Within r2SCAN+rVV10, an unsupported (010) nanosheet comprising 6 cationic layers of m-Hf0.5Zr0.5O2 (P21/c) (Hf and Zr planes interleaved one by one, -1.5% applied biaxial strain, both faces bare) (remark: not checked against measurements) is found to have a ⟨dM–O⟩ for μ_2-O at the lower-E_vac surface of 1.97 Å, a mean Bader (AIM) charge per O atom bonded to 2 cations at the face whose vacuum level lies lower of -1.24 e, a ⟨dM–O⟩ for μ_4-O at the lower-E_vac surface of 2.21 Å and a mean Bader (AIM) charge per O atom bonded to 4 cations at the face whose vacuum level lies lower of -1.37 e.

the 6-cation-layer rutile (P42/mnm) TiO2(101) slab in vacuum (under -2% biaxial strain, clean surfaces) was studied in r2SCAN+rVV10 (remark: not checked against measurements), where its average metal–oxygen bond distance for surface O bonded to 2 cations equals 1.83 Å, its Bader partial charge averaged over surface oxygen atoms bridging 2 cations equals -1.10 e, its average metal–oxygen bond distance for surface O bonded to 3 cations equals 1.99 Å and its Bader partial charge averaged over surface oxygen atoms bridging 3 cations equals -1.22 e.

a free-standing (001) slab of polar orthorhombic (Pca21) ZrO2 with 6 cation layers (bulk P ∥ c, 1 × [substitutional N_O on the +P face, H⁺(ads) on the −P face] per 27 Å² cell) was studied in r2SCAN+rVV10 (remark: not checked against measurements), where its average M–O_2c bond length on the positive polar face equals 1.98 Å, its mean Bader charge qB of μ_2-O at the surface on the positive side of the polarization equals -1.22 e, its average M–O_4c bond length on the positive polar face equals 2.21 Å and its mean Bader charge qB of μ_4-O at the surface on the positive side of the polarization equals -1.38 e.

Within r2SCAN+rVV10, a free-standing (101) slab of polar orthorhombic (Pca21) HfO2 with 8 cation layers (polar axis c, with 1 × (O²⁻ added on the positive face and O²⁻ taken off on the negative face) per 36 Å² cell) (remark: not checked against measurements) is found to have a mean d(M–O_2c) at the P⁻ surface of 2.05 Å, a mean Bader charge on O atoms coordinated to 2 cations on the negatively poled surface of -1.33 e, a mean d(M–O_3c) at the P⁻ surface of 2.12 Å and a mean Bader charge on O atoms coordinated to 3 cations on the negatively poled surface of -1.31 e.